crystal	case	method	remark	lattice thermal conductivity at 300 K with a boundary scattering length of 20 nm [W/mK]	lattice thermal conductivity at 300 K with a boundary scattering length of 100 nm [W/mK]	lattice thermal conductivity at 300 K with a boundary scattering length of 1000 nm [W/mK]
3C-SiC	Fe atom occupying a C lattice site, uncharged, Fe shifted off its lattice site, akin to an interstitial next to a vacancy, 1E20 defects per cm³	HSE06 (partly with r²SCAN force constants) + T-matrix and Boltzmann transport	the same calculation in r2SCAN missed its lab check; may not be converged in the phonon mesh; from a small supercell, whose images affect the defect strongly	27.3	53.5	82.2